Simulation summary

Calculations on (dimethylamino)dimethyl(3,3,3-trifluoropropyl)silane adsorbed on TiN(100) (clean surface) (slab cell with a surface area of 1.16 nm²) with r²SCAN+rVV10 yield a supercell dipole moment change due to adsorption, positive when the positive end points to the vacuum of 0.41 e Å, an adsorption-induced work function change of -0.66 eV, a shift in the adsorption energy due to zero-point vibrations of 0.04 eV and an entropy change on adsorption (harmonic approximation, 250 °C, 1 bar) of -234 J/(mol K).

With transition-state theory on r²SCAN+rVV10, we obtain for the reaction O-H* + Ru(EtCp)2 → O-Ru(EtCp)* + EtCpH (Ru(EtCp)2 = bis(ethylcyclopentadienyl)ruthenium) at a full inhibitor layer of (diethylamino)trimethylsilane (bound by SiMe3(NEt2) + H* → SiC3H9* + C4H11N; 2.8 per nm²), less one molecule per cell, on amorphous SiO2 with 4.1 OH per nm² (1.45 nm² cell, gas at 10 Pa) (remark: not checked against measurements; one patch of a glass that a learned potential made; the slab has a lower form; with estimated vibrations) a log10 A (s⁻¹) for desorption of the gaseous product at 250 °C of 20.5.

With r²SCAN+rVV10, we obtain for the reaction MoCl5 → MoCl4* + Cl* at a full inhibitor layer of aniline (bound by aniline + OH* → C6H6N* + H2O; 3.8 per nm²), less one molecule per cell, on disordered RuO2 on Ru(0001) with an OH density of 3.8 nm⁻² (ruthenium native-oxide model) (slab cell with a surface area of 1.57 nm²) (remark: not checked against measurements; from a constrained structure, not a true saddle; its electronic state is in doubt; one patch of a glass that a learned potential made) an energy of the transition state with respect to the separated reactants of -2.19 eV and a ΔETS, inhibited minus uninhibited surface, each at its best site of 0.06 eV.

Calculations on the reaction Hf(MeCp)2Me(OMe) → C14H19HfO* + H* (by C-H scission; Hf(MeCp)2Me(OMe) = methoxo(methyl)bis(methylcyclopentadienyl)hafnium) on clean (0001) surface of ruthenium (slab cell with a surface area of 1.01 nm²) with optB88-vdW//r²SCAN+rVV10 (remark: r2SCAN+rVV10 missed its lab check on barriers; crowded by its periodic images; other bonds change too) yield an energy of the transition state with respect to the separated reactants of -1.58 eV.

With r²SCAN+rVV10, we obtain for Mo(C6H6)2 adsorbed on a full inhibitor layer of aniline (bound by aniline → C6H6N* + ½ H2; 2.7 per nm²), less one molecule per cell, on clean (110) surface of tungsten (slab cell with a surface area of 1.48 nm²) a closest approach of the molecule's C to any surface W atom of 2.41 Å, a closest approach of the molecule's H to any surface W atom of 1.96 Å, a vertical distance of the precursor's Mo above the undisturbed layer's highest heavy atom of 1.9 Å and a net Bader charge on the adsorbed molecule of -0.69 e.

Calculations on tris(acetylacetonato)ruthenium adsorbed on clean (111) surface of platinum (at a gas pressure of 10 Pa, in a 1.67 nm² simulation cell) with transition-state theory on r²SCAN+rVV10 (remark: its electronic state is in doubt; the adsorbed molecule has a nearly broken bond) yield a log10 of the fractional coverage of physisorbed or chemisorbed intact molecules in equilibrium with the gas at 250 °C, not counting reactions of 0.0.

With transition-state theory on optB88-vdW//r²SCAN+rVV10, we obtain for tris(dimethylamino)silane adsorbed on a full inhibitor layer of butanethiol (bound by BuSH → C4H9S* + ½ H2; 6.1 per nm²) on clean (111) surface of copper (slab cell with a surface area of 1.48 nm²) (remark: not checked against measurements; with estimated vibrations) a 150 °C rate constant for desorption as the intact molecule, as log10(k/s⁻¹) of 12.0.

With r²SCAN+rVV10, we obtain for the reaction O-[C3H9Si]* + InMe3 → O-InMe2* + [C3H9Si]Me (InMe3 = trimethylindium) at a full inhibitor layer of (dimethylamino)trimethylsilane (bound by SiMe3(NMe2) + H* → SiC3H9* + C2H7N; 2.5 per nm²), less one molecule per cell, on a-HfO2 slab with 6.7 surface OH per nm² (slab cell with a surface area of 1.19 nm²) (remark: one patch of a glass that a learned potential made) a Bader charge on the reacting O atom in the transition state of -1.45 e, a Bader charge on the reacting Si atom in the transition state of 2.92 e, a Bader charge on the reacting In atom in the transition state of 1.40 e and a Bader charge on the reacting C atom in the transition state of -0.60 e.

With rev-vdW-DF2//r²SCAN+rVV10, we obtain for the reaction O-H* + MoF6 → O-MoF5* + HF (with that O pulled off the surface in the product's settled form) on hexagonal La2O3(0001) surface with a hydroxyl density of 10.0 OH/nm² (slab cell with a surface area of 1.20 nm²) (remark: r2SCAN+rVV10 missed its lab check on barriers; a higher saddle may lie on the way; an unconfirmed saddle; the slab has a lower form; the surface has many forms, and lower ones may exist) an energy of the transition state with respect to the separated reactants of -1.41 eV.

With transition-state theory on r²SCAN+rVV10, we obtain for the reaction MoCl5 → MoCl4* + Cl* at a full inhibitor layer of aniline (bound by aniline → C6H6N* + H*; 4.5 per nm²) on clean C54-TiSi2(001) (at a gas pressure of 10 Pa, in a 1.57 nm² simulation cell) (remark: not checked against measurements; from a constrained structure, not a true saddle; other bonds change too; the adsorbed precursor is ionized, so this holds only at about one per cell; the inhibitors move aside, over an unknown barrier; the product can fall back, so it assumes a further step that takes 1 s; the slab has a lower form; the top may be a constrained point on the way into the layer; with estimated vibrations) a common logarithm of the net per-site reaction rate in s⁻¹ at 250 °C, competition from other reactions ignored of -17.4 and a common logarithm of the net per-site reaction rate in s⁻¹ at 400 °C, competition from other reactions ignored of -14.0.

With transition-state theory on HSE06-D3(BJ)//r²SCAN+rVV10, we obtain for the reaction Ru(cymene)(chd·H)* + H2 → RuH(cymene)* + chd·H2 on β-Si3N4(0001) with 6.0 OH and 6.0 NH per nm², carrying the product of O-H* + Ru(cymene)(chd) → O-Ru(cymene)(chd·H)* (at a gas pressure of 10 Pa, in a 1.50 nm² simulation cell) (remark: not checked against measurements; a lower path may exist; the saddle may be that of another motion; the slab has a lower form) an Arrhenius activation energy for reaction from the adsorbed state (250 °C) of 0.55 eV, a log10 of the surface reaction rate constant relative to the adsorbed state, k in s⁻¹, T = 250 °C of 7.9, a log10 of the rate constant of the reverse reaction in s⁻¹ at 250 °C of 4.6 and a log10 of the reactive sticking coefficient at 250 °C of -5.1.

Calculations on tetrakis(dimethylamido)hafnium adsorbed on hydroxylated rutile SnO2(110), with 4.7 terminal OH and 4.7 bridging OH per nm² (1.29 nm² cell) with rev-vdW-DF2//r²SCAN+rVV10 (remark: not checked against measurements; a lower, reacted state exists; an electron probably moves on adsorption; sensitive to the slab's thickness) yield a molecular adsorption energy (negative if bound) of -1.30 eV.

With ωB97M-V//r²SCAN+rVV10, we obtain for PH3 adsorbed on Cl-covered Si0.5Ge0.5(100)-(2×1) in which both atoms of every dimer carry one Cl each (slab cell with a surface area of 1.22 nm²) (remark: not checked against measurements; one random arrangement of the alloy) a molecular adsorption energy (negative if bound) of -0.17 eV.

With transition-state theory on optB88-vdW//r²SCAN+rVV10, we obtain for the reaction O-H* + SiMe2Cl2 → O-SiMe2Cl* + HCl (SiMe2Cl2 = dichlorodimethylsilane) on a-Al2O3 slab with 7.2 surface OH per nm² (at a gas pressure of 10 Pa, in a 1.11 nm² simulation cell) (remark: r2SCAN+rVV10 missed its lab check on sticking probabilities; a lower path may exist; an adduct forms first, over the path's highest saddle; one patch of a glass that a learned potential made; the adsorbed product is no minimum; the slab has a lower form) a common logarithm of the net per-site reaction rate in s⁻¹ at 150 °C, competition from other reactions ignored of 1.9, a common logarithm of the net per-site reaction rate in s⁻¹ at 250 °C, competition from other reactions ignored of 1.3, a common logarithm of the net per-site reaction rate in s⁻¹ at 350 °C, competition from other reactions ignored of 0.9 and a common logarithm of the net per-site reaction rate in s⁻¹ at 450 °C, competition from other reactions ignored of 0.7.

With rev-vdW-DF2//r²SCAN+rVV10, we obtain for the reaction [C2H3O2]* + MoCl5 → Cl* + [C2H3O2]MoCl4 at a full inhibitor layer of acetic acid (bound by AcOH + OH* → C2H3O2* + H2O; 3.4 per nm²), less one molecule per cell, on amorphous WO3 with 4.1 OH per nm² (a model of tungsten's native oxide) (1.46 nm² cell) (remark: not checked against measurements; one patch of a glass that a learned potential made) a reaction energy before product desorption, relative to the separated reactants of -0.65 eV and a reaction energy from the separated reactants to the separated products of -0.09 eV.

Calculations on the reaction HfCp(NMe2)3 → C11H22HfN3* + H* (by C-H scission, on the surface's metal atoms; HfCp(NMe2)3 = (cyclopentadienyl)tris(dimethylamido)hafnium) on bare cubic-phase TaN(100) with a distortion (at a gas pressure of 10 Pa, in a 1.54 nm² simulation cell) with transition-state theory on rev-vdW-DF2//r²SCAN+rVV10 (remark: this method missed its lab check on sticking probabilities; a structure isn't fully relaxed; includes a rearrangement of the surface; its electronic state is in doubt; the ideal slab's distortion is peculiar to this cell; with estimated vibrations) yield a common logarithm of the net per-site reaction rate in s⁻¹ at 150 °C, competition from other reactions ignored of 1.7, a common logarithm of the net per-site reaction rate in s⁻¹ at 250 °C, competition from other reactions ignored of 3.7, a common logarithm of the net per-site reaction rate in s⁻¹ at 350 °C, competition from other reactions ignored of 4.0 and a common logarithm of the net per-site reaction rate in s⁻¹ at 450 °C, competition from other reactions ignored of 4.0.